ωB97X-D3(BJ) predicts that gaseous SeCl(OSiMe3) (name: chloro(trimethylsiloxo)selenium) has a selenium–chlorine distance of 2.158 Å, a selenium–oxygen distance of 1.758 Å and a Cl–Se–O interatomic angle of 100 deg.